{"compound": "RbAlSiO4", "space_group": "Pna21", "method": "r2SCAN + SOC", "valence-band spin splitting [meV]": 0.00, "energy separation of the spin-split conduction bands [meV]": 0.00}
{"compound": "CuSn", "space_group": "Cmcm", "method": "r2SCAN", "N(E_F) [per eV per atom]": 0.31}
{"compound": "monoclinic Ba2In2Pd", "space_group": "C2/m", "method": "r2SCAN", "interband imaginary permittivity ε″ at 3 eV": 8.3, "interband imaginary permittivity ε″ at 5 eV": 3.5}
{"compound": "monoclinic Cl6Hg3Pa", "space_group": "C2/m", "method": "r2SCAN+rVV10", "density of states at the Fermi level with spin-orbit coupling [per eV per atom]": 0.08}
{"compound": "tetragonal HfPt6V", "space_group": "P4/mmm", "method": "r2SCAN", "magnitude of the V spin magnetic moment with spin-orbit coupling [μB]": 1.69, "total m_s (with SOC) [μB per formula unit]": 1.55}
{"compound": "monoclinic Ba4Bi2P", "space_group": "C2/m", "method": "r2SCAN+rVV10", "elastic constant C46 [GPa]": 1.8}
{"compound": "triclinic BaGaZn", "space_group": "P-1", "method": "r2SCAN", "interband imaginary permittivity ε″ at 0.5 eV": 25, "interband imaginary permittivity ε″ at 0.75 eV": 25, "interband imaginary permittivity ε″ at 1 eV": 20, "interband imaginary permittivity ε″ at 1.25 eV": 16, "interband imaginary permittivity ε″ at 1.5 eV": 15, "interband imaginary permittivity ε″ at 2 eV": 17}
{"compound": "MgGeSiO5", "space_group": "C2/c", "method": "HSE06", "calculated band-gap energy [eV]": 5.6}
{"compound": "orthorhombic LaNpTe6", "space_group": "Amm2", "method": "r2SCAN+rVV10", "calculated band-gap energy [eV]": 0.0}
{"compound": "KNdP4O12", "space_group": "C2/c", "method": "HSE06", "remark": "4f levels left out", "calculated band-gap energy [eV]": 7.4}
{"compound": "PdSb2S4", "space_group": "P21/c", "method": "r2SCAN+rVV10 shifted to the HSE06 gap", "long-wavelength refractive index": 3.20, "electronic part of the relative permittivity (ε_el)": 10.2, "refractive index at 589 nm": 3.93, "long-wavelength refractive-index anisotropy": 0.417, "double refraction for 589 nm light": 0.873, "direct optical absorption onset E_onset at 1 μm⁻¹ [eV]": 1.69}
{"compound": "hexagonal O3PdRa", "space_group": "P63/mmc", "method": "HSE06", "calculated E_g (direct) [eV]": 3.35, "calculated band gap with SOC [eV]": 2.96, "calculated smallest same-k valence-to-conduction gap with SOC [eV]": 3.21}
{"compound": "Zr13Rh2", "space_group": "P-1", "method": "r2SCAN", "bulk resistivity times mean free path along the axis where the product is largest [×10⁻¹⁶ Ω m²]": 24.6}
{"compound": "rhombohedral BLa2MnPt6", "space_group": "R-3m", "method": "r2SCAN", "Pt–B nearest-neighbor distance [angstrom]": 2.11, "Mn–Pt nearest-neighbor distance [angstrom]": 2.60, "La–Pt nearest-neighbor distance [angstrom]": 3.06}
{"compound": "trigonal F6NaTlZn", "space_group": "P-31c", "method": "r2SCAN", "basal-plane hole effective mass [mₑ]": 26}
{"compound": "Fe6Ti4O15", "space_group": "P-1", "method": "r2SCAN+U", "hull distance [meV atom⁻¹]": 13, "ρ [g cm⁻³]": 4.85}
{"compound": "monoclinic C10H10Br2N6O2Zn", "space_group": "P21/m", "method": "r2SCAN+rVV10", "m_e*[010] [mₑ]": 2.1, "m_e*[001] [mₑ]": 2.2}
{"compound": "CsNiPS4", "space_group": "I4/mcm", "method": "r2SCAN+rVV10", "EFG tensor eigenvalue V_zz for Cs [×10²¹ V/m²]": 6.85, "EFG asymmetry (Cs)": 0.00, "magnitude of e²qQ/h at the Cs site [MHz]": 0.568, "highest NQR transition frequency for Cs [MHz]": 0.122, "EFG tensor eigenvalue V_zz for Ni [×10²¹ V/m²]": -19.4, "EFG asymmetry (Ni)": 0.04}
{"compound": "α-AgSbS2", "space_group": "C2/c", "method": "r2SCAN shifted to the HSE06 gap", "refractive index at 589 nm for light polarized at 12° to a": 3.09, "refractive index at 589 nm for light polarized along b": 3.12, "RI at 589 nm (20° from the c axis)": 3.57}
{"compound": "hexagonal O3W", "space_group": "P63cm", "method": "HSE06", "calculated E_g (direct) [eV]": 3.31, "calculated band gap with SOC [eV]": 3.17, "calculated smallest same-k valence-to-conduction gap with SOC [eV]": 3.19, "experiment": "O3W (P21/c): smallest direct gap = 3.5 eV (direct optical gap, photoelectrochemical), band gap = 2.7 eV (n-type)"}
{"compound": "orthorhombic AuScSe3Sr", "space_group": "Cmcm", "method": "r2SCAN", "mean atoms-in-molecules (AIM) basin volume for Sr [Å³]": 19.2, "mean atoms-in-molecules (AIM) basin volume for Au [Å³]": 22.8, "mean atoms-in-molecules (AIM) basin volume for Sc [Å³]": 11.2, "mean atoms-in-molecules (AIM) basin volume for Se [Å³]": 30.3}
{"compound": "cubic BaRh4Sb12", "space_group": "Im-3", "method": "r2SCAN+rVV10", "Ba 5d PDOS at E_F (states/eV/Ba atom)": 0.29, "Rh 4d PDOS at E_F (states/eV/Rh atom)": 0.67, "Sb 5s PDOS at E_F (states/eV/Sb atom)": 0.11, "Sb 5p PDOS at E_F (states/eV/Sb atom)": 0.27}
{"compound": "CoNi2", "space_group": "I4/mmm", "method": "r2SCAN", "elastic constant C11 [GPa]": 425, "elastic constant C12 [GPa]": 76.6, "elastic constant C13 [GPa]": 172, "elastic constant C33 [GPa]": 324, "elastic constant C44 [GPa]": 148, "elastic constant C66 [GPa]": 38.8}
{"compound": "LaPdCuAl", "space_group": "R3m", "method": "r2SCAN", "La 5d PDOS at E_F (states/eV/La atom)": 0.95, "La 4f PDOS at E_F (states/eV/La atom)": 0.098, "Pd 4d PDOS at E_F (states/eV/Pd atom)": 0.24, "Cu 3d PDOS at E_F (states/eV/Cu atom)": 0.13, "Al 3p PDOS at E_F (states/eV/Al atom)": 0.80}
{"compound": "rhombohedral GaIr2MgSc4", "space_group": "R-3m", "method": "r2SCAN", "bulk resistivity times mean free path along the axis where the product is largest [×10⁻¹⁶ Ω m²]": 26.3}
{"compound": "In3Sn2Bi2", "space_group": "Immm", "method": "r2SCAN+rVV10", "calculated band gap with SOC [eV]": 0.00}
{"compound": "hexagonal AuBi", "space_group": "P63/mmc", "method": "r2SCAN+rVV10", "interband imaginary permittivity ε″ at 3 eV": 19, "interband imaginary permittivity ε″ at 5 eV": 5.7}
{"compound": "tetragonal Ga2MnTi", "space_group": "P4/mmm", "method": "r2SCAN", "Mn–Ga nearest-neighbor distance [angstrom]": 2.76, "Ti–Ga nearest-neighbor distance [angstrom]": 2.76}
{"compound": "rhombohedral AtBa2Bi", "space_group": "R-3m", "method": "r2SCAN+rVV10 shifted to the HSE06 gap", "n_o(589 nm)": 3.09, "refractive index n in the crystallographic c direction at λ = 589 nm": 3.10}
{"compound": "monoclinic As4CrV", "space_group": "Cm", "method": "r2SCAN", "shortest As–As bond length [angstrom]": 2.44, "Cr–As nearest-neighbor distance [angstrom]": 2.49, "V–As nearest-neighbor distance [angstrom]": 2.53}
{"compound": "orthorhombic Bi2Mg6Rh", "space_group": "Immm", "method": "r2SCAN+rVV10", "CIE 1976 lightness": 73, "CIE 1976 a* coordinate": -6, "CIELAB yellow-blue coordinate b*": -7, "CIELAB chroma C*": 9}
{"compound": "tetragonal AlHf2Pt2Sb", "space_group": "I-42d", "method": "HSE06", "calculated E_g (direct) [eV]": 1.35, "calculated band gap with SOC [eV]": 1.24, "calculated smallest same-k valence-to-conduction gap with SOC [eV]": 1.24}